Simulation summary

formula; symmetry; case; method; remark; result
wurtzite AlN; P6₃mc; Zn–Zn complex (Zn(Al)–Zn(Al)), charge 0, spin 1, about Cs symmetry, nucleus: N with 3 Al at 1.90 Å and 1 Zn at 2.30 Å, 3.16 Å from the atom with the most spin; PBEsol on HSE06 geometries; "not a gapped ground state in this method; sensitive to the k-mesh"; "isotropic ¹⁴N hyperfine coupling a 5.87 MHz; axial ¹⁴N hyperfine coupling b (A∥ = a + 2b) 9.24 MHz; quadrupole coupling eQVzz/h of ¹⁴N 3.30 MHz; net spin on the atom (in its Voronoi cell) 0.414 electrons"
h-BN; P63/mmc; Mg on B's site next to interstitial H, at the measured lattice, charge -1, spin 1/2, about Cs symmetry, nucleus: N with 3 B at 1.45 to 1.51 Å and 1 Mg at 2.25 Å, 1.51 Å from the atom with the most spin; PBEsol on HSE06 geometries; this charge is never the stable one; "isotropic ¹⁴N hyperfine coupling a 17.3 MHz; axial ¹⁴N hyperfine coupling b (A∥ = a + 2b) 1.75 MHz; net spin on the atom (in its Voronoi cell) 0.043 electrons"
wurtzite GaN; P6₃mc; Zn–As complex (Zn(Ga)–As(N)), charge 0, spin 1/2, about Cs symmetry, nucleus: N with 3 Ga at 1.92 to 1.93 Å and 1 Zn at 1.96 Å, 3.27 Å from the atom with the most spin; r2SCAN on HSE06 geometries; in a test radical the isotropic part was over 25% off the all-electron value; "isotropic ¹⁴N hyperfine coupling a 8.11 MHz; axial ¹⁴N hyperfine coupling b (A∥ = a + 2b) 3.80 MHz"